Computed values

Q: What does DFT-HSE06 give for Sr3W2O9 (space group C2/c)?
A: The calculated min. direct gap is 4.45 eV, the D$_{calc}$ is 7.08 g/cm³ and the energy above the convex hull of competing phases is 29 meV atom⁻¹.